Simulation summary

r2SCAN gives the (010) face of BaYCuSe3 in P21/m, no. 11 (4.1 Å film) an ionization potential (IP) of 4.87 eV.
PBEsol predicts that the (010) face of InGa2BAs4 in Cm, no. 8 (7.8 Å film) has an ionization potential (IP) of 5.03 eV.
HSE06 gives the (001) surface of Ir2NiO6 in P42/mnm (4.6 Å film) an ionization potential (IP) of 5.45 eV.
HSE06 gives the (010) surface of Sr2PbSnO6 in P21/c (5.9 Å film) an ionization potential (IP) of 6.22 eV.
WC gives the (001) face of ZnO2 in Pa-3, no. 205 (4.9 Å film) an ionization potential (IP) of 5.37 eV.
r2SCAN predicts that the (010) face of AgSbTe2 in C2/m, no. 12 (8.6 Å film) has an ionization potential (IP) of 4.29 eV.
LDA gives the (10-10) face of In2S in P31m, no. 157 (11.4 Å film) an ionization potential (IP) of 4.44 eV.
PBEsol gives the (10-10) surface of BaSrTe2 in R-3m (8.3 Å film) an ionization potential (IP) of 3.92 eV.
r2SCAN predicts that the (010) face of BaAgBiSe3 in P21/m, no. 11 (6.4 Å film) has an ionization potential (IP) of 4.73 eV.
rev-vdW-DF2 gives a neutral Hf-on-Sn antisite in a sheet of HfSnPtSe6 (36-atom cell) an ionization potential (IP) of 5.92 eV.
r2SCAN predicts that the (100) face of CdSnWO6 in P42nm, no. 102 (4.8 Å film) has an ionization potential (IP) of 7.63 eV.
r²SCAN+D3(BJ) predicts that a two-dimensional (2D) nanosheet of In2Te3 in C2/m, no. 12 (2 layers) has an ionization potential (IP) of 5.08 eV.